Relaxed structures from a DFT study of these cases:
- a layer of atomic N on the Si-terminated MnP-type RhSi(011) surface; axes b < a < c, 10.1 N atoms/nm²
- subsurface interstitial N under the Si-terminated MnP-type RhSi(011) surface; axes b < a < c

They can include metastable forms, forms that only their symmetry keeps from distorting, and reference structures, such as a clean host or a free molecule. Many lattices were held, and may come from another functional. Learned potentials proposed many of the starting structures, and made any amorphous part.

A slab (8 N, 32 Rh and 32 Si atoms), relaxed in rev-vdW-DF2 with the first 20 atoms held:
72
Lattice="9.0261 0 0 -2.1576 8.7645 0 0 0 23.6" pbc="T T F"
Si 0.008 1.305 5.5
Si 6.682 4.062 5.5
Si 3.442 5.688 5.5
Si 1.09 8.444 5.5
Rh -0.078 3.615 6.226
Rh 4.418 3.594 6.226
Rh -1.174 7.976 6.226
Rh 3.356 7.998 6.226
Rh 2.271 1.739 6.491
Rh 6.801 1.761 6.491
Rh 1.209 6.143 6.491
Rh 5.705 6.121 6.491
Si 4.537 1.292 7.217
Si 2.185 4.05 7.217
Si -1.054 5.675 7.217
Si 5.619 8.432 7.217
Si 1.077 0.468 8.293
Si 7.751 3.225 8.293
Si 4.511 4.85 8.293
Si 2.159 7.607 8.293
Rh 5.537 2.71 8.892
Rh 0.99 2.796 9.048
Rh -0.104 7.113 9.105
Rh 4.448 7.145 9.08
Rh 3.342 0.869 9.291
Rh 7.908 0.913 9.338
Rh 2.299 5.296 9.269
Rh 6.759 5.276 9.275
Si 3.302 3.181 9.932
Si 5.657 0.493 10.019
Si 0.019 4.837 10.053
Si 6.667 7.556 10.098
Si 5.893 3.833 10.977
Si -0.223 2.394 11.121
Si 3.208 6.748 11.091
Si 0.006 8.449 11.174
N 4.24 3.435 11.462
Rh 1.976 2.113 11.682
Rh 0.877 6.293 11.767
Rh 4.403 0.012 11.942
Rh 5.448 6.303 11.919
Rh 6.714 1.775 12.042
Rh 0.003 0.072 12.097
Rh 7.837 4.427 12.139
Rh 3.068 4.743 12.391
Si 4.424 2.229 12.797
Si -1.179 6.709 12.922
Si 4.642 8.303 12.922
Si 0.958 3.923 13.032
Rh 2.663 1.06 13.982
Si 6.639 3.15 14.074
Si 3.787 6.117 14.174
Rh 6.447 5.426 14.428
Rh 1.507 5.778 14.462
Rh 2.82 8.304 14.488
Rh 4.26 3.653 14.579
Rh -1.721 8.101 14.717
Rh 7.29 0.963 14.787
Si 0.559 1.652 14.877
Rh -0.271 3.84 15.02
Si 0.603 7.859 15.238
N 5.845 2.441 15.512
N 4.828 6.102 15.549
Si 2.784 2.332 16.032
N 1.095 2.739 16.164
Si -1.141 6.169 16.189
N 0.584 6.467 16.271
Si 5.394 7.561 16.279
Si 5.129 1.152 16.399
N 6.421 0.03 16.595
N 6.953 7.406 16.953
N 3.715 1.55 17.198

A slab (8 N, 32 Rh and 32 Si atoms), relaxed in rev-vdW-DF2 with the first 20 atoms held:
72
Lattice="9.0261 0 0 -2.1576 8.7645 0 0 0 23.6" pbc="T T F"
Si 0.008 1.305 5.5
Si 6.682 4.062 5.5
Si 3.442 5.688 5.5
Si 1.09 8.444 5.5
Rh -0.078 3.615 6.226
Rh 4.418 3.594 6.226
Rh -1.174 7.976 6.226
Rh 3.356 7.998 6.226
Rh 2.271 1.739 6.491
Rh 6.801 1.761 6.491
Rh 1.209 6.143 6.491
Rh 5.705 6.121 6.491
Si 4.537 1.292 7.217
Si 2.185 4.05 7.217
Si -1.054 5.675 7.217
Si 5.619 8.432 7.217
Si 1.077 0.468 8.293
Si 7.751 3.225 8.293
Si 4.511 4.85 8.293
Si 2.159 7.607 8.293
Rh 4.462 7.16 9.017
Rh 5.499 2.747 9.068
Rh 1.024 2.761 9.059
Rh -0.104 7.143 9.117
Rh 2.326 5.297 9.214
Rh 3.354 0.874 9.295
Rh 7.881 0.94 9.258
Rh 6.784 5.271 9.312
Si 5.63 0.463 10.004
Si 3.252 3.189 10.022
Si 0.041 4.822 9.956
Si 6.682 7.579 9.996
Si 3.291 6.767 11.047
Si -0.227 2.401 11.078
Si 5.574 4.053 11.105
Si 0.034 8.352 11.283
Rh 1.091 6.145 11.617
Rh 6.521 1.953 11.839
Rh 8.804 0.175 11.906
Rh 2.049 1.958 11.863
Rh 5.456 6.367 11.858
Rh 4.437 0.014 11.997
Rh 7.848 4.41 12.008
Rh 3.351 4.49 12.058
Si 4.33 2.345 12.713
Si 1.106 3.967 12.748
N -0.945 7.783 12.688
Si 4.497 8.44 12.802
Si -0.464 6.214 13.398
Si 4.199 6.019 13.923
Si 6.664 3.168 14.105
Si 0.981 1.727 14.348
Rh 7.711 1.063 14.384
Rh 1.832 5.643 14.36
Rh 3.31 1.097 14.464
Rh 6.608 5.552 14.515
Rh 4.337 3.795 14.564
Rh -1.258 8.147 14.641
Rh -0.184 3.867 14.704
Rh 3.321 8.031 14.857
Si 0.998 7.651 15.259
N 5.021 6.688 15.366
N 5.839 2.858 15.634
N 1.023 2.786 15.827
Si 2.752 2.883 16.032
Si 5.179 1.392 16.221
Si 5.641 8.133 16.151
Si -1.013 6.428 16.293
N 0.745 6.386 16.419
N 6.303 0.163 16.632
N 3.545 1.536 16.775
N -1.884 7.791 16.899

A slab (8 N, 32 Rh and 32 Si atoms), relaxed in rev-vdW-DF2 with the first 20 atoms held:
72
Lattice="9.0261 0 0 -2.1576 8.7645 0 0 0 23.6" pbc="T T F"
Si 0.008 1.305 5.5
Si 6.682 4.062 5.5
Si 3.442 5.688 5.5
Si 1.09 8.444 5.5
Rh -0.078 3.615 6.226
Rh 4.418 3.594 6.226
Rh -1.174 7.976 6.226
Rh 3.356 7.998 6.226
Rh 2.271 1.739 6.491
Rh 6.801 1.761 6.491
Rh 1.209 6.143 6.491
Rh 5.705 6.121 6.491
Si 4.537 1.292 7.217
Si 2.185 4.05 7.217
Si -1.054 5.675 7.217
Si 5.619 8.432 7.217
Si 1.077 0.468 8.293
Si 7.751 3.225 8.293
Si 4.511 4.85 8.293
Si 2.159 7.607 8.293
Rh 5.504 2.734 9.03
Rh 1.007 2.763 9.023
Rh -0.101 7.116 9.036
Rh 4.454 7.145 9.062
Rh 3.365 0.862 9.248
Rh 7.873 0.921 9.331
Rh 6.797 5.25 9.289
Rh 2.282 5.321 9.28
Si 3.282 3.192 9.92
Si 6.698 7.571 9.997
Si 5.621 0.473 10.086
Si 0.045 4.832 10.063
Si -0.231 2.347 11.113
Si 5.634 3.955 11.08
Si 3.231 6.787 11.088
Si 0.016 8.321 11.081
Rh 2.048 1.949 11.57
Rh 5.501 6.284 11.779
Rh 3.299 4.48 11.937
Rh 8.946 0.063 12.02
Rh 0.999 6.296 11.991
Rh 4.465 0.009 12.113
Rh 6.562 1.917 12.051
Rh -1.06 4.362 12.113
Si -1.234 6.705 12.705
Si 1.158 3.869 12.887
N 3.286 1.465 13.008
Si 4.473 2.73 13.009
Si 4.572 8.387 12.967
Si 4.328 5.786 13.808
Si 6.795 3.124 14.155
Rh 6.658 5.425 14.328
Si 0.996 7.301 14.292
Rh 2.191 5.172 14.608
Rh -1.43 8.063 14.599
Rh 3.403 0.792 14.785
Rh 7.595 0.964 14.832
Rh 0.001 3.601 14.906
Rh 3.43 7.682 14.935
Si 0.985 1.493 15.09
Rh 4.535 3.755 15.051
N 4.991 6.274 15.473
N 6.174 2.447 15.697
N 0.884 6.232 15.726
Si -0.833 6.082 15.966
Si 5.83 7.591 16.23
Si 5.378 1.073 16.366
Si 2.966 2.612 16.365
N 1.215 2.654 16.375
N 4.576 8.748 16.613
N -1.653 7.278 16.9
N 3.85 1.298 17.09

A slab (8 N, 32 Rh and 32 Si atoms), relaxed in rev-vdW-DF2 with the first 20 atoms held:
72
Lattice="9.0261 0 0 -2.1576 8.7645 0 0 0 23.6" pbc="T T F"
Si 0.008 1.305 5.5
Si 6.682 4.062 5.5
Si 3.442 5.688 5.5
Si 1.09 8.444 5.5
Rh -0.078 3.615 6.226
Rh 4.418 3.594 6.226
Rh -1.174 7.976 6.226
Rh 3.356 7.998 6.226
Rh 2.271 1.739 6.491
Rh 6.801 1.761 6.491
Rh 1.209 6.143 6.491
Rh 5.705 6.121 6.491
Si 4.537 1.292 7.217
Si 2.185 4.05 7.217
Si -1.054 5.675 7.217
Si 5.619 8.432 7.217
Si 1.077 0.468 8.293
Si 7.751 3.225 8.293
Si 4.511 4.85 8.293
Si 2.159 7.607 8.293
Rh 1.007 2.784 8.976
Rh 4.451 7.154 9.048
Rh 5.472 2.74 9.114
Rh -0.089 7.106 9.058
Rh 3.331 0.843 9.218
Rh 7.888 0.937 9.288
Rh 2.323 5.288 9.314
Rh 6.805 5.252 9.286
Si 6.703 7.57 9.938
Si 3.182 3.095 10.019
Si 0.078 4.814 10.021
Si 5.603 0.462 10.069
Si -0.095 2.395 11.12
Si 5.632 4.103 11.107
Si 3.204 6.812 11.066
Si 0.061 8.428 11.089
N 3.09 2.694 11.73
Rh 5.512 6.42 11.767
Rh 8.88 0.099 11.904
Rh 6.558 1.971 11.859
Rh 0.962 6.325 11.894
Rh -1.065 4.438 12.062
Rh 3.402 4.707 12.1
Rh 2.307 8.727 12.203
Rh 1.629 1.714 12.733
Si -1.234 6.795 12.663
Si 4.352 2.261 12.863
Si 4.614 8.498 12.898
Si 1.113 4.044 13.075
Si 6.82 3.317 13.914
Si 4.305 6.012 13.866
Si 1.029 7.562 14.127
Rh 6.644 5.624 14.312
Rh -1.366 8.334 14.485
Rh 4.492 3.802 14.589
Rh 3.451 1.065 14.684
Rh 7.621 1.177 14.699
Rh 2.157 5.383 14.68
Rh 3.418 7.971 14.846
Si 0.967 1.803 15.011
Rh -0.152 3.956 15.062
N 6.154 2.698 15.434
N 5.006 6.603 15.426
N 0.902 6.595 15.647
Si -0.809 6.341 15.914
Si 5.838 7.926 16.144
Si 5.356 1.39 16.212
Si 2.952 2.974 16.195
N 1.205 2.917 16.328
N 6.715 0.306 16.516
N -1.628 7.604 16.765
N 3.878 1.75 16.99

A slab (8 N, 32 Rh and 32 Si atoms), relaxed in rev-vdW-DF2 with the first 20 atoms held:
72
Lattice="9.0261 0 0 -2.1576 8.7645 0 0 0 23.6" pbc="T T F"
Si 0.008 1.305 5.5
Si 6.682 4.062 5.5
Si 3.442 5.688 5.5
Si 1.09 8.444 5.5
Rh -0.078 3.615 6.226
Rh 4.418 3.594 6.226
Rh -1.174 7.976 6.226
Rh 3.356 7.998 6.226
Rh 2.271 1.739 6.491
Rh 6.801 1.761 6.491
Rh 1.209 6.143 6.491
Rh 5.705 6.121 6.491
Si 4.537 1.292 7.217
Si 2.185 4.05 7.217
Si -1.054 5.675 7.217
Si 5.619 8.432 7.217
Si 1.077 0.468 8.293
Si 7.751 3.225 8.293
Si 4.511 4.85 8.293
Si 2.159 7.607 8.293
Rh -0.093 7.121 9.003
Rh 4.456 7.151 9.036
Rh 5.51 2.727 9.092
Rh 1.006 2.768 9.127
Rh 3.317 0.927 9.213
Rh 2.339 5.283 9.237
Rh 7.921 0.921 9.306
Rh 6.769 5.26 9.281
Si 5.615 0.461 9.947
Si 3.271 3.185 10.036
Si 0.011 4.799 9.983
Si 6.679 7.542 10.034
Si 0.08 8.524 11.004
Si 3.355 6.777 11.135
Si -0.202 2.435 11.223
Si 5.765 3.954 11.177
Rh 1.032 6.271 11.508
N 3.356 8.666 11.67
Rh 6.588 1.863 11.838
Rh 2.047 2.034 11.949
Rh 5.609 6.297 11.873
Rh 0.015 0.109 11.968
Rh 3.581 4.377 12.022
Rh -1.084 4.459 12.231
Si -0.934 6.885 12.679
Rh 1.575 8.658 12.799
Si 4.242 2.205 12.904
Si 1.323 4.332 12.882
Si 4.637 8.278 12.987
Rh 2.924 6.443 13.562
Rh 5.589 3.686 14.026
Rh 8.085 1.376 14.224
Si 1.315 2.17 14.349
Rh 6.873 6.052 14.422
Rh -0.696 8.591 14.39
Si -0.825 4.151 14.686
Si 4.487 5.66 15.013
Rh 3.912 1.335 15.076
Si 1.551 7.668 15.051
Rh 1.425 4.661 15.219
Rh 3.841 8.347 15.243
N 7.138 2.962 15.36
N 2.362 2.872 15.581
N 5.395 6.933 15.787
Si 3.926 3.585 15.982
Si -0.704 6.804 16.037
N 0.963 6.416 16.141
Si 6.155 8.505 16.162
Si 6.207 1.858 16.309
N -1.262 8.276 16.693
N 4.719 2.395 16.921
N 6.998 0.52 16.966
